Calculations on a shorted capacitor of tetragonal (P4mm) KNbO3 (001) between TiN(001) electrodes (17 cation planes thick, ending in KO, rock-salt TiN strained to fit the film, abrupt single-domain model, polarity named as it started, planes counted from the interface that the polarization points away from) with r2SCAN+rVV10 (remark: not checked against measurements; the electrode is strained by up to 6.0%; the film lost most of its polarization as it relaxed) yield a layer-projected DOS at the Fermi energy, cation layer 7 of 0.0077 per eV per cation, a layer-projected DOS at the Fermi energy, cation layer 8 of 0.74 per eV per cation, a layer-projected DOS at the Fermi energy, cation layer 9 of 0.012 per eV per cation, a layer-projected DOS at the Fermi energy, cation layer 10 of 1.0 per eV per cation, a layer-projected DOS at the Fermi energy, cation layer 11 of 0.012 per eV per cation and a layer-projected DOS at the Fermi energy, cation layer 12 of 0.81 per eV per cation.
With r2SCAN+rVV10, we obtain for a shorted capacitor of tetragonal (P4mm) BaTiO3 (001) between Al(001) electrodes (16 cation planes thick, ending in TiO2 below and BaO above, fcc Al strained to fit the film, abrupt single-domain model, polarized away from the top interface, planes counted from the interface that the polarization points away from) (remark: not checked against measurements; an electrode reconstructed) a layer-projected DOS at the Fermi energy, cation layer 7 of 0.0045 per eV per cation, a layer-projected DOS at the Fermi energy, cation layer 8 of 0.37 per eV per cation, a layer-projected DOS at the Fermi energy, cation layer 9 of 0.0056 per eV per cation, a layer-projected DOS at the Fermi energy, cation layer 10 of 0.50 per eV per cation, a layer-projected DOS at the Fermi energy, cation layer 11 of 0.0078 per eV per cation and a layer-projected DOS at the Fermi energy, cation layer 12 of 0.70 per eV per cation.
With r2SCAN+rVV10, we obtain for a shorted capacitor of wurtzite Al0.67Sc0.33N (0001) between Al(111) electrodes (8 cation planes thick, ordered alloy with zigzag chains of the rarer cation, fcc Al strained to fit the film, abrupt single-domain model, with 1/3 O added for each outermost cation at its top interface, polarized away from the top interface, planes counted from the interface that the polarization points away from) (remark: not checked against measurements; an electrode reconstructed) a layer-projected DOS at the Fermi energy, cation layer 7 of 0.0054 per eV per cation and a layer-projected DOS at the Fermi energy, cation layer 8 of 0.041 per eV per cation.
With r2SCAN+rVV10, we obtain for a wurtzite Al$_{0.67}$Sc$_{0.33}$N(0001) film sandwiched between N-terminated NbN(111) electrodes under short-circuit conditions (8 cation layers thick, ordered alloy with zigzag minority-cation chains, rocksalt NbN strained to match the film, abrupt interfaces, single domain, layers numbered from the interface the polarization points away from) (remark: not checked against measurements; the electrode is strained by up to 5.0%; an electrode reconstructed) a layer-projected DOS at the Fermi energy, cation layer 7 of 0.00095 per eV per cation and a layer-projected DOS at the Fermi energy, cation layer 8 of 0.0098 per eV per cation.
With r2SCAN+rVV10, we obtain for a wurtzite AlN(0001) thin-film capacitor with its top and bottom Rh(001) electrodes shorted together (sharp-interface monodomain model, 8 cation planes numbered from tail to head of P, Rh (fcc, Fm-3m) strained to the film's in-plane cell) (remark: not checked against measurements) a layer-projected DOS at the Fermi energy, cation layer 7 of 0.0080 per eV per cation and a layer-projected DOS at the Fermi energy, cation layer 8 of 0.014 per eV per cation.
With r2SCAN+rVV10, we obtain for an orthorhombic (Pca2_1) Hf$_{0.5}$Zr$_{0.5}$O$_{2}$(001) ferroelectric capacitor with Mo(110) electrodes at zero bias (8 cation planes thick, ordered alloy, bcc Mo strained to fit the film, abrupt single-domain model, polarization counted from cubic fluorite, polarized from bottom to top, with one O vacancy between cation planes 5 and 6 from the bottom, on a site that is threefold in the bulk, one per 79 Å², neutral cell, planes counted from the interface that the polarization points away from) (remark: not checked against measurements; the defect is spread over several sites) a layer-projected DOS at the Fermi energy, cation layer 7 of 0.013 per eV per cation and a layer-projected DOS at the Fermi energy, cation layer 8 of 0.17 per eV per cation.
With r2SCAN+rVV10, we obtain for tetragonal (P4mm) BaTiO$_{3}$(001) sandwiched between short-circuited Au(001) electrodes (16 cation planes thick, ending in TiO2 below and BaO above, fcc Au strained to fit the film, abrupt single-domain model, polarized toward the top interface, reached by spontaneous reversal from the opposite polarity, planes counted from the interface that the polarization points away from) (remark: not checked against measurements) a layer-projected DOS at the Fermi energy, cation layer 7 of 2.9e-05 per eV per cation, a layer-projected DOS at the Fermi energy, cation layer 8 of 2.2e-07 per eV per cation, a layer-projected DOS at the Fermi energy, cation layer 9 of 7.7e-06 per eV per cation, a layer-projected DOS at the Fermi energy, cation layer 10 of 1.7e-07 per eV per cation, a layer-projected DOS at the Fermi energy, cation layer 11 of 5.5e-05 per eV per cation and a layer-projected DOS at the Fermi energy, cation layer 12 of 3.8e-06 per eV per cation.
With r2SCAN+rVV10, we obtain for a shorted capacitor of tetragonal (P4mm) BaTiO3 (001) between Pd(001) electrodes (17 cation planes thick, ending in TiO2, fcc Pd strained to fit the film, abrupt single-domain model, planes counted from the interface that the polarization points away from) (remark: not checked against measurements) a layer-projected DOS at the Fermi energy, cation layer 7 of 0.00059 per eV per cation, a layer-projected DOS at the Fermi energy, cation layer 8 of 2.1e-05 per eV per cation, a layer-projected DOS at the Fermi energy, cation layer 9 of 0.0026 per eV per cation, a layer-projected DOS at the Fermi energy, cation layer 10 of 0.00011 per eV per cation, a layer-projected DOS at the Fermi energy, cation layer 11 of 0.015 per eV per cation and a layer-projected DOS at the Fermi energy, cation layer 12 of 0.00050 per eV per cation.
Calculations on tetragonal (P4mm) BaTiO$_{3}$(001) sandwiched between short-circuited Pt(001) electrodes (17 cation planes thick, ending in TiO2, at -1% biaxial strain, fcc Pt strained to fit the film, abrupt single-domain model, planes counted from the interface that the polarization points away from) with r2SCAN+rVV10 (remark: not checked against measurements) yield a layer-projected DOS at the Fermi energy, cation layer 7 of 0.00022 per eV per cation, a layer-projected DOS at the Fermi energy, cation layer 8 of 1.3e-05 per eV per cation, a layer-projected DOS at the Fermi energy, cation layer 9 of 0.0017 per eV per cation, a layer-projected DOS at the Fermi energy, cation layer 10 of 0.00011 per eV per cation, a layer-projected DOS at the Fermi energy, cation layer 11 of 0.017 per eV per cation and a layer-projected DOS at the Fermi energy, cation layer 12 of 0.00069 per eV per cation.
With r2SCAN+rVV10, we obtain for a shorted capacitor of polar (Pca21) Hf0.5Zr0.5O2 (001) between Rh(110) electrodes (8 cation planes thick, ordered alloy, fcc Rh strained to fit the film, abrupt single-domain model, polarization counted from cubic fluorite, polarized from bottom to top, with one O moved from the film's outermost layer into the electrode at the top interface, one per 79 Å², neutral cell, planes counted from the interface that the polarization points away from) (remark: not checked against measurements) a layer-projected DOS at the Fermi energy, cation layer 7 of 0.0056 per eV per cation and a layer-projected DOS at the Fermi energy, cation layer 8 of 0.092 per eV per cation.
Calculations on a zero-bias junction of FE Hf$_{0.5}$Zr$_{0.5}$O$_{2}$(001) (Pca2_1) with Ti-terminated TiN(111) on both sides (8 cation planes thick, ordered alloy, rock-salt TiN strained to fit the film, abrupt single-domain model, polarization counted from cubic fluorite, with 1/2 F added for each outermost cation at its top interface, polarized away from the top interface, planes counted from the interface that the polarization points away from) with r2SCAN+rVV10 (remark: not checked against measurements) yield a layer-projected DOS at the Fermi energy, cation layer 7 of 0.075 per eV per cation and a layer-projected DOS at the Fermi energy, cation layer 8 of 0.33 per eV per cation.
With r2SCAN+rVV10, we obtain for a shorted capacitor of wurtzite Al0.67Sc0.33N (0001) between Pt(111) electrodes (10 cation planes thick, ordered alloy with zigzag chains of the rarer cation, fcc Pt strained to fit the film, abrupt single-domain model, planes counted from the interface that the polarization points away from) (remark: not checked against measurements) a layer-projected DOS at the Fermi energy, cation layer 7 of 0.00034 per eV per cation, a layer-projected DOS at the Fermi energy, cation layer 8 of 0.00082 per eV per cation, a layer-projected DOS at the Fermi energy, cation layer 9 of 0.010 per eV per cation and a layer-projected DOS at the Fermi energy, cation layer 10 of 0.017 per eV per cation.